Computed values

Calculations on Sr2P4O12·6H2O (P-1) with DFT-r2SCAN yield a mean electron effective mass of 0.52 m_e.
With r2SCAN+rVV10, we obtain for monoclinic C8H16N2O6Zn (P21/c) a mean electron effective mass of 5.60 m_e.
Calculations on Sr2InNbO6 (Fm-3m) with DFT-r2SCAN yield a mean electron effective mass of 3.10 m_e.
With DFT-r2SCAN, we obtain for orthorhombic barium neptunium nitride (Ba3NpN4) (Pmn21) a mean electron effective mass of 2.50 m_e.